Calculated properties

According to DD-PBE0 on HSE06 geometries, a vacancy of Si in α-quartz SiO2 (space group P3221) (charge -3, spin 1/2, about C1 symmetry, nucleus: Si with 4 O at 1.57 to 1.66 Å, 3.75 Å from the atom with the most spin) (remark: HSE06, which gave the structure, may spread the hole too far) has a net spin within the atom's Voronoi cell of 0.008 electrons.
At the PBEsol on HSE06 geometries level, the V_Si-V_C complex in 3C-SiC (space group F-43m, no. 216) (3C polytype, charge +1, spin 3/2, about C3v symmetry, nucleus: Si with 4 C at 1.88 to 1.89 Å, 4.61 Å from the atom with the most spin, mean of 6 alike) (remark: a state with opposed spins is lower; not HSE06's ground state) shows a net spin within the atom's Voronoi cell of 0.008 electrons.
According to HSE06, the Re_i defect in diamond cubic Si (charge -1, spin 1, about Td symmetry, nucleus: Si with 4 Si at 2.35 to 2.36 Å, 5.94 Å from the atom with the most spin, mean of 12 alike) (remark: sensitive to the k-mesh) has a net spin within the atom's Voronoi cell of 0.012 electrons, an integrated s spin density inside the atomic PAW sphere of 0.002 electrons, a p-projected spin magnetization within the atom's PAW sphere of 0.002 electrons and an atomic d spin population ρ_d (PAW sphere) of 0.001 electrons.
At the PBEsol on HSE06 geometries level, the Fe_i defect in β-Si3N4 (charge +2, spin 2, about Ci symmetry, nucleus: Fe with 6 N at 2.38 Å, part of the defect and with the most spin) shows a net spin within the atom's Voronoi cell of 3.532 electrons.